{"formula": "ordered MoSe0.5S1.5", "case": "two-dimensional crystal, uniaxial strain ε_xx = +1.6%, x ∥ shortest lattice vector", "xc": "GFN1-xTB (tight binding)", "m_e* [mₑ]": 0.54}
{"formula": "ordered AlP0.75As0.25", "sg": "No. 25", "xc": "PBEsol", "energy per atom referenced to the Amm2 atomic arrangement [meV/atom]": -0.684}
{"formula": "InN6Sc5", "sg": "No. 10", "case": "+2.4% (001) biaxial strain, out-of-plane dimension fixed", "xc": "WC", "harmonic average of the effective mass of holes over crystal directions [mₑ]": 0.418}
{"formula": "Mo2NbSi4Ti", "sg": "No. 25", "xc": "r2SCAN", "enthalpy of formation [eV/atom]": -0.30}